Calculated properties

compound, space group, case, method, density of electronic states g(E) within roughly 0.2 eV on either side of the Fermi level [states/eV per atom]
zirconium monocarbide, -, "film with its surfaces parallel to the (110) planes, about 8 Å thick, with Ti for the outermost Zr", r2SCAN+SOC, 0.545
monoclinic ReWS2Te2, Pm, "nanosheet, 2 layers", PBE+D3(BJ), 0.427